Simulation summary

- Fe2CoPd (P4/mmm, tetragonal), under biaxial strain of -1.5% in the (001) plane, other dimensions fixed: DFT (PBEsol) density of electronic states g(E) within roughly 0.2 eV on either side of the Fermi level 0.773 states/eV per atom, mean magnitude of the group velocity on the Fermi surface 3.298 10⁵ m/s, electron spin polarization in an energy window around EF -58.56 %, highest spin magnetic moment among all atomic sites 2.752 Bohr magnetons, elastic strain energy 8.619 meV/atom, direction-averaged in-plane stress σip (positive for tension) -6.948 GPa
- Cu2ScAlO4 (P-3m1, trigonal): HSE06 hybrid DFT calculated minimum direct band gap 3.793 eV
- Ca3Ga (Fm-3m, cubic), in the unit cell of Sr3Ga: DFT (PBEsol) mean nearest-neighbor separation 3.603 Å, avg. NN distance at the Ca site (8 neighbors) 3.603 Å
- TiCrC2 (R-3m), +3% uniaxial strain along [11-20]: DFT (PBE) (remark: doubtful) average volume per atom 9.3 Å^3/atom
- SnSi3O8 (C2/m, monoclinic), +2% (010) biaxial strain: DFT (PBEsol) calculated minimum direct band gap 3.118 eV
- CdZnTe2 (Cm, monoclinic), -1.5% (001) biaxial strain: GLLB-SC CBM effective mass 0.09 m₀
- WHf3Se2Te6 (P3m1, trigonal): revPBE calculated E_gap 0.00 eV
- Mg2SSe (P4/mmm, tetragonal), uniaxial [110] strain of -1.5%: r2SCAN meta-GGA average volume per atom 18.8 Å^3/atom